Simulation summary

With r²SCAN+SOC, we obtain for BaYF5 (space group P21/m) a spin splitting ΔEVB of 0.00 meV, a valence-band spin-splitting strength αv of 0.00 eV Å, a SOC-induced conduction-band spin splitting of 0.00 meV and a conduction-band spin-splitting constant α of 0.00 eV Å.